Calculated properties

When the unimolecular decomposition of isolated WH<sub>2</sub>F⁺ to F and a rearranged WH<sub>2</sub>⁺ ion is calculated with ωB97M-V//ωB97X-D3(BJ) (remark: not checked against measurements), the ΔE<sub>diss</sub>(0 K) is 5.67 eV.
When the gas-phase dissociation Zn(Me-amd)2⁺ → Zn(Me-amd)⁺ + Me-amd (Me-amd: N,N'-dimethylacetamidinato) is calculated with ωB97M-V//ωB97X-D3(BJ) (remark: not checked against measurements), the ΔE<sub>diss</sub>(0 K) is 3.30 eV.
We ran ωB97M-V//ωB97X-D3(BJ) on the gas-phase fragmentation of the Ti(OH)⁻ anion to Ti⁻ + OH (remark: not checked against measurements) and found that its ΔE<sub>diss</sub>(0 K) is 5.11 eV.
We ran ωB97M-V//ωB97X-D3(BJ) on the gas-phase dissociation Ru(CO)3(PH3)⁻ → Ru(CO)2(PH3)⁻ + CO (remark: not checked against measurements) and found that its ΔE<sub>diss</sub>(0 K) is 1.92 eV.
We ran ωB97M-V//ωB97X-D3(BJ) on the gas-phase dissociation Mg(NEt2)(OH)⁺ → Mg(NEt2)⁺ (rearranged) + OH (remark: not checked against measurements) and found that its ΔE<sub>diss</sub>(0 K) is 4.07 eV.
We ran ωB97M-V//ωB97X-D3(BJ) on the gas-phase dissociation SnMe3(CF3)⁺ → SnMe2(CF3) + CH3⁺ (remark: not checked against measurements) and found that its ΔE<sub>diss</sub>(0 K) is 3.68 eV.
We ran ωB97M-V//ωB97X-D3(BJ) on the gas-phase reaction TaCl<sub>2</sub>(OH)⁻ → TaCl(OH)⁻ + Cl (remark: not checked against measurements; a ground state's spin is unsure) and found that its ΔE<sub>diss</sub>(0 K) is 4.71 eV.
We ran ωB97M-V//ωB97X-D3(BJ) on the gas-phase dissociation Si(NEt2)(OMe)2⁻ → Si(OMe)2 + NEt2⁻ (remark: not checked against measurements) and found that its ΔE<sub>diss</sub>(0 K) is 2.50 eV.
We ran ωB97M-V//ωB97X-D3(BJ) on the gas-phase dissociation nPrSH⁺ → CH3CH2CH2S + H⁺ (parent molecule: 1-propanethiol) (remark: not checked against measurements) and found that its ΔE<sub>diss</sub>(0 K) is 8.04 eV.
When the gas-phase reaction Ti(SiCl<sub>3</sub>)Cl<sub>3</sub>⁻ → Ti(SiCl<sub>3</sub>)Cl<sub>2</sub>⁻ + Cl is calculated with ωB97M-V//ωB97X-D3(BJ) (remark: not checked against measurements), the ΔE<sub>diss</sub>(0 K) is 4.51 eV.
We ran ωB97M-V//ωB97X-D3(BJ) on the gas-phase dissociation HfCp2(NH2)⁺ → HfCp(NH2) + Cp⁺ (remark: not checked against measurements; spin-contaminated) and found that its ΔE<sub>diss</sub>(0 K) is 7.67 eV.
When the gas-phase dissociation MoO2(Me-amd)2⁻ (rearranged) → MoO(Me-amd)2⁻ + O (Me-amd: N,N'-dimethylacetamidinato) is calculated with ωB97M-V//ωB97X-D3(BJ) (remark: not checked against measurements), the ΔE<sub>diss</sub>(0 K) is 6.42 eV.
When the gas-phase reaction CF<sub>2</sub>Br⁻ → CFBr⁻ + F is calculated with ωB97M-V//ωB97X-D3(BJ) (remark: not checked against measurements), the ΔE<sub>diss</sub>(0 K) is 5.06 eV.
We ran ωB97M-V//ωB97X-D3(BJ) on ReO⁻ → O⁻ + Re (gas phase) (remark: not checked against measurements) and found that its ΔE<sub>diss</sub>(0 K) is 5.18 eV.
We ran ωB97M-V//ωB97X-D3(BJ) on the gas-phase dissociation Mo(iPrCp)2H2⁻ → Mo(iPrCp)2H⁻ + H (remark: not checked against measurements; the ion is at best metastable) and found that its ΔE<sub>diss</sub>(0 K) is 1.68 eV.
We ran ωB97M-V//ωB97X-D3(BJ) on the gas-phase dissociation ZrEtCl⁻ → ZrCl + C2H5⁻ (remark: not checked against measurements; a ground state's spin is unsure) and found that its ΔE<sub>diss</sub>(0 K) is 4.09 eV.
When the gas-phase dissociation GaMe2(iPr)⁺ → GaMe(iPr) + CH3⁺ is calculated with ωB97M-V//ωB97X-D3(BJ) (remark: not checked against measurements), the ΔE<sub>diss</sub>(0 K) is 5.23 eV.
We ran ωB97M-V//ωB97X-D3(BJ) on the unimolecular decomposition of the isolated Ni(C<sub>2</sub>H<sub>4</sub>)(CO)<sub>2</sub> cation to Ni(CO)<sub>2</sub> + C<sub>2</sub>H<sub>4</sub>⁺ (remark: not checked against measurements; the double hybrid and the other functionals disagree) and found that its ΔE<sub>diss</sub>(0 K) is 4.24 eV.
We ran ωB97M-V//ωB97X-D3(BJ) on the unimolecular decomposition of the isolated Co(SiCl<sub>3</sub>)(CO)<sub>2</sub> cation to Co(CO)<sub>2</sub> + SiCl<sub>3</sub>⁺ (remark: not checked against measurements; the double hybrid and the other functionals disagree) and found that its ΔE<sub>diss</sub>(0 K) is 2.89 eV.
We ran ωB97M-V//ωB97X-D3(BJ) on the fragmentation of gaseous WO<sub>3</sub>⁺ to WO<sub>2</sub>⁺ and a neutral O atom (remark: not checked against measurements) and found that its ΔE<sub>diss</sub>(0 K) is 3.80 eV.
We ran ωB97M-V//ωB97X-D3(BJ) on the gas-phase dissociation SiH2(SMe2)⁺ → SiH(SMe2) + H⁺ (remark: not checked against measurements) and found that its ΔE<sub>diss</sub>(0 K) is 9.72 eV.
We ran ωB97M-V//ωB97X-D3(BJ) on the gas-phase dissociation ScMe2(OH)⁻ → ScMe2 + OH⁻ (remark: not checked against measurements) and found that its ΔE<sub>diss</sub>(0 K) is 4.22 eV.
When the gas-phase dissociation MoSF3⁺ → MoSF2 + F⁺ is calculated with ωB97M-V//ωB97X-D3(BJ) (remark: not checked against measurements), the ΔE<sub>diss</sub>(0 K) is 13.33 eV.
When the reaction SiF<sub>2</sub>(OSiH<sub>3</sub>)⁺(g) → SiF<sub>2</sub>⁺(g) + SiH<sub>3</sub>O(g) is calculated with ωB97M-V//ωB97X-D3(BJ) (remark: not checked against measurements), the ΔE<sub>diss</sub>(0 K) is 6.44 eV.
When the fragmentation of gaseous CuF(OH)⁺ to Cu(OH)⁺ and a neutral F atom is calculated with ωB97M-V//ωB97X-D3(BJ) (remark: not checked against measurements; a ground state's spin is unsure), the ΔE<sub>diss</sub>(0 K) is 1.94 eV.
When the gas-phase reaction SO<sub>2</sub>Br<sub>2</sub>⁻ → SO<sub>2</sub>Br⁻ + Br is calculated with ωB97M-V//ωB97X-D3(BJ) (remark: not checked against measurements), the ΔE<sub>diss</sub>(0 K) is 0.72 eV.
We ran ωB97M-V//ωB97X-D3(BJ) on the breakup of the free SiH(NiPr<sub>2</sub>)⁻ ion into separated SiH and NiPr<sub>2</sub>⁻ fragments (remark: not checked against measurements; more diffuse functions might bind the anion more) and found that its ΔE<sub>diss</sub>(0 K) is 3.32 eV.
When the gas-phase dissociation SnCl(NMe2)2⁺ → Sn(NMe2)2 + Cl⁺ is calculated with ωB97M-V//ωB97X-D3(BJ) (remark: not checked against measurements; a ground state's spin is unsure), the ΔE<sub>diss</sub>(0 K) is 8.29 eV.
When the gas-phase dissociation GeH3(OiPr)⁻ → GeH3 + OiPr⁻ is calculated with ωB97M-V//ωB97X-D3(BJ) (remark: not checked against measurements; the ion is at best metastable), the ΔE<sub>diss</sub>(0 K) is 1.34 eV.
We ran ωB97M-V//ωB97X-D3(BJ) on the gas-phase dissociation GaF3(C2H4)⁺ (in loosely held pieces) → GaF2(C2H4) + F⁺ (remark: not checked against measurements) and found that its ΔE<sub>diss</sub>(0 K) is 12.25 eV.
When the gas-phase dissociation TaCl3Br2⁻ → TaCl2Br2 + Cl⁻ is calculated with ωB97M-V//ωB97X-D3(BJ) (remark: not checked against measurements), the ΔE<sub>diss</sub>(0 K) is 2.73 eV.
When the gas-phase dissociation InH2(OMe)⁺ → InH(OMe) + H⁺ is calculated with ωB97M-V//ωB97X-D3(BJ) (remark: not checked against measurements), the ΔE<sub>diss</sub>(0 K) is 7.70 eV.